Simulation summary

When Ni in an interstitial position in Al2SbAs (P-4m2) (ordered phase of the alloy) is calculated with HSE06 (remark: a lower state may be missing; this method missed its lab check on levels), the zero-phonon line for electron capture in charge state +1 is 0.87 eV, the reorganization energy for electron capture by the q = +1 defect is 0.21 eV, the avg. phonon energy (e⁻ capture at q = +1) is 36 meV, the HR factor S, lower limit (e⁻ capture, charge state +1) is 5.9, the classical electron capture barrier ΔEb (initial charge +1) is 0.50 eV and the peak photon energy emitted if electron capture by the +1 charge state is radiative is 0.65 eV.
We ran HSE06 on I replacing As in Al4Sb3As (P-43m) (ordered phase of the alloy) (remark: a charge may not be stable) and found that its zero-phonon energy for hole capture at a centre of charge +1 is 1.16 eV, its lattice relaxation energy for hole capture by the +1 charge state is 0.57 eV, its mean energy of the phonons coupled to hole capture by a centre of charge +1 is 13 meV, its lower limit on the Huang–Rhys factor for hole capture by a center of charge +1 is 42.3, its classical activation energy for non-radiative capture of a hole by the defect with charge +1 is 0.15 eV and its Eem (radiative h⁺ capture, initial charge +1) is 0.59 eV.